Calculated properties

OH-terminated m-ZrO2(001) (7.5 bridging OH nm⁻²), C atom (in C4H10AlO; bonded to 3 H and C; one of 2 alike) of the adsorbed product of the step O-H* + AlMe2(OiPr) → O-AlMe(OiPr)* + CH4, coverage = 0.93/nm2 by r2SCAN on r2SCAN+rVV10 geometries (remark: the product may have lower forms) -> ground-state partial charge on C from Bader analysis -0.04 e, Bader charge on core-ionised C, counting the hole's positive charge -1.09 e, extra electrons in the adsorbate's Bader volumes with the core hole relative to the ground state (overestimate of charge transfer) 0.11, difference between the highest and lowest initial-state C 1s shifts of like atoms 0.19 eV